Computed values

Calculations on substitutional titanium (Ti_C) in carbon (Fd3̄m) (uncharged) with r2SCAN yield a distance from Ti to C (the 3 nearest C) of 1.80 Å, a stretching force constant between Ti and C (the 3 nearest C) of 32.7 eV/Å², a distance from Ti to C (the 4th nearest C) of 2.06 Å and a stretching force constant between Ti and C (the 4th nearest C) of 12.9 eV/Å².

Calculations on interstitial titanium (Tiᵢ) in 3C-silicon carbide (F4̄3m) (net charge +4 e) with r2SCAN yield a distance from Ti to C (the 4 nearest C) of 1.93 Å, a stretching force constant between Ti and C (the 4 nearest C) of 17.8 eV/Å², a distance from Ti to Si (the 6 nearest Si) of 2.43 Å and a stretching force constant between Ti and Si (the 6 nearest Si) of 11.0 eV/Å².